Computed values

Crystal  Case  Method  Remark  Isotropic ¹⁴N hfcc [MHz]  Nitrogen-14 anisotropic hyperfine parameter (A∥ − a)/2 [MHz]  ¹⁴N nuclear quadrupole coupling constant [MHz]  ηQ  net unpaired spin inside the atomic Voronoi polyhedron [electrons]  PAW-sphere s spin population of the atom [electrons]
2H-aluminum nitride  N vacancy defect paired with Al-site Y, charge -1, spin 1, about Cs symmetry, nucleus: N with 4 Al at 1.88 to 1.91 Å, 4.2 Å from the atom with the most spin, mean of 2 alike  hybrid DFT (HSE06)  the ground state is unsure  6.49  0.79  0.12  0.89  0.032  0.004